Calculations on ScIrB4 (No. 55) with DFT-r2SCAN (remark: metallic, and in good metals electrons carry most of the heat) yield a ratio of bulk modulus to shear modulus of 1.74, a longitudinal speed of sound of 7.35 km s⁻¹, a transverse elastic wave velocity v_t of 4.19 km s⁻¹, a v_m of 4.66 km s⁻¹, a Debye temperature of 653 K and a κ_L,min of 1.9 W/m·K.